Computed values

With r²SCAN, we obtain for cubic BiSnZr6 [Pm-3] a zirconium electric field gradient (Vzz) of 7.54 ×10²¹ V/m², a ηQ(Zr) of 0.46, a Zr quadrupolar coupling magnitude of 32.1 MHz, a position of the highest-frequency peak in the zirconium NQR spectrum of 9.27 MHz, a tin electric field gradient (Vzz) of 0.00 ×10²¹ V/m² and a bismuth electric field gradient (Vzz) of 0.00 ×10²¹ V/m².
With r²SCAN, we obtain for Pd5Al [Pnma] an aluminum electric field gradient (Vzz) of 1.06 ×10²¹ V/m², a ηQ(Al) of 0.08, an Al quadrupolar coupling magnitude of 3.76 MHz and a position of the highest-frequency peak in the aluminum NQR spectrum of 1.13 MHz.
With r²SCAN, we obtain for tetragonal Ca2SrGeN [P4/mmm] a strontium electric field gradient (Vzz) of -15.1 ×10²¹ V/m², a ηQ(Sr) of 0.00, a Sr quadrupolar coupling magnitude of 111 MHz, a position of the highest-frequency peak in the strontium NQR spectrum of 18.6 MHz, a calcium electric field gradient (Vzz) of -10.1 ×10²¹ V/m² and a ηQ(Ca) of 0.04.
Calculations on rhombohedral TcAg6Cl12 [R-3] with r2SCAN+rVV10 yield a silver electric field gradient (Vzz) of -3.33 ×10²¹ V/m², a ηQ(Ag) of 0.99, a technetium electric field gradient (Vzz) of 0.16 ×10²¹ V/m², a ηQ(Tc) of 0.00, a Tc quadrupolar coupling magnitude of 0.506 MHz and a position of the highest-frequency peak in the technetium NQR spectrum of 0.084 MHz.
With r²SCAN, we obtain for hexagonal SnGaRh3Ca [P-6m2] a calcium electric field gradient (Vzz) of 0.87 ×10²¹ V/m², a ηQ(Ca) of 0.00, a Ca quadrupolar coupling magnitude of 0.856 MHz, a position of the highest-frequency peak in the calcium NQR spectrum of 0.183 MHz, a rhodium electric field gradient (Vzz) of 6.87 ×10²¹ V/m² and a ηQ(Rh) of 0.37.
Calculations on triclinic IrCoSe6 [P-1] with r²SCAN yield a cobalt electric field gradient (Vzz) of -3.25 ×10²¹ V/m², a ηQ(Co) of 0.86, a Co quadrupolar coupling magnitude of 33.0 MHz and a position of the highest-frequency peak in the cobalt NQR spectrum of 6.51 MHz.
With r2SCAN+U, we obtain for monoclinic PuCaLiO5 [C2/c] a lithium electric field gradient (Vzz) of 0.096 ×10²¹ V/m², a ηQ(Li) of 0.67, a Li quadrupolar coupling magnitude of 0.093 MHz, a position of the highest-frequency peak in the lithium NQR spectrum of 0.050 MHz, a calcium electric field gradient (Vzz) of 6.61 ×10²¹ V/m² and a ηQ(Ca) of 0.32.
With r²SCAN, we obtain for cubic MnLi4H6 [Im-3m] a lithium electric field gradient (Vzz) of -0.36 ×10²¹ V/m², a ηQ(Li) of 0.08, a Li quadrupolar coupling magnitude of 0.349 MHz, a position of the highest-frequency peak in the lithium NQR spectrum of 0.175 MHz, a manganese electric field gradient (Vzz) of -9.15 ×10²¹ V/m² and a ηQ(Mn) of 0.21.
With r²SCAN, we obtain for tetragonal Ga3Cu12Mn [P4/mmm] a manganese electric field gradient (Vzz) of 0.99 ×10²¹ V/m², a ηQ(Mn) of 0.00, a Mn quadrupolar coupling magnitude of 7.92 MHz and a position of the highest-frequency peak in the manganese NQR spectrum of 2.38 MHz.
Calculations on orthorhombic NiLuRbO3 [Cmcm] with r2SCAN+U yield a rubidium electric field gradient (Vzz) of 7.85 ×10²¹ V/m², a ηQ(Rb) of 0.48, a Rb quadrupolar coupling magnitude of 25.3 MHz, a position of the highest-frequency peak in the rubidium NQR spectrum of 13.1 MHz, a lutetium electric field gradient (Vzz) of 17.8 ×10²¹ V/m² and a ηQ(Lu) of 0.84.
With r²SCAN, we obtain for tetragonal PdYSb2 [P4/nmm] an yttrium electric field gradient (Vzz) of -1.70 ×10²¹ V/m², a ηQ(Y) of 0.00, a palladium electric field gradient (Vzz) of 3.16 ×10²¹ V/m², a ηQ(Pd) of 0.00, a Pd quadrupolar coupling magnitude of 50.4 MHz and a position of the highest-frequency peak in the palladium NQR spectrum of 15.1 MHz.
Calculations on rhombohedral PtCdBa3O6 [R-3c] with r²SCAN yield an oxygen electric field gradient (Vzz) of 10.6 ×10²¹ V/m², a ηQ(O) of 0.47, an O quadrupolar coupling magnitude of 6.55 MHz and a position of the highest-frequency peak in the oxygen NQR spectrum of 1.89 MHz.
Calculations on CuAuS4 [P2/c] with r²SCAN yield a copper electric field gradient (Vzz) of -0.96 ×10²¹ V/m², a ηQ(Cu) of 0.76, a Cu quadrupolar coupling magnitude of 5.10 MHz and a position of the highest-frequency peak in the copper NQR spectrum of 2.79 MHz.
With r²SCAN, we obtain for rhombohedral Ca2SrTeO6 [R-3] a strontium electric field gradient (Vzz) of 5.13 ×10²¹ V/m², a ηQ(Sr) of 0.00, a Sr quadrupolar coupling magnitude of 37.8 MHz, a position of the highest-frequency peak in the strontium NQR spectrum of 6.30 MHz, a calcium electric field gradient (Vzz) of 3.45 ×10²¹ V/m² and a ηQ(Ca) of 0.00.
Calculations on orthorhombic BiAgSeF2 [Cmcm] with r²SCAN yield a selenium electric field gradient (Vzz) of 8.67 ×10²¹ V/m², a ηQ(Se) of 0.93, a fluorine electric field gradient (Vzz) of 4.41 ×10²¹ V/m² and a ηQ(F) of 0.90.
With r²SCAN, we obtain for tetragonal SnPd15Y4 [P4/mmm] a tin electric field gradient (Vzz) of -2.53 ×10²¹ V/m² and a ηQ(Sn) of 0.00.